First-principles data

Q: What does B3LYP-D4/C-PCM with 12 explicit outer waters give for [Zn(NH2OH)3(H2O)3]²⁺ dissolved in water (octahedral, singlet, ligand bound by 1 O on N and 2 amine N, protonated at O on N ×2 and amine N; ligand, in any protonation state: hydroxylamine) (remark: a structure keeps a stray imaginary mode)?
A: The mean Zn–N_amine distance is 2.146 Å, the mean bond length from Zn to the ligand's O on N is 2.140 Å, the ⟨r(Zn–OH2)⟩ is 2.180 Å, the H-bond count with outer waters (solute as donor) is 8 and the number of H-bonds accepted from outer-shell waters is 4.